GGA-PBE predicts that ordered Sc0.5Al0.5N in C2/m, #12 has a mean distance from the Sc site to its 4 nearest neighbours of 2.131 Å.
r²SCAN gives Sc3Ga2Al3N8 in Pm a mean distance from the Sc site to its 4 nearest neighbours of 2.079 Å.
GGA-PBE predicts that ScGa2AlO6 in Cm has a mean distance from the Sc site to its 4 nearest neighbours of 1.956 Å.